Computed values

When ScCr2AlO6 (No. 146) (uniaxial strain ε = +0.8% along [0001]) is calculated with r²SCAN, the magnetic moment per atom is 0.60 μ_B/atom.
We ran GGA-PBEsol on NaCuMnSe2 (No. 8) and found that its atomic volume is 19.9 Å³ per atom.
When W2VO6 (P42/mnm) is calculated with r²SCAN, the magnetic moment per atom is 0.31 μ_B/atom.
When La3NiN3 (No. 123) is calculated with vdW-DF-C09, the atomic volume is 17.2 Å³ per atom.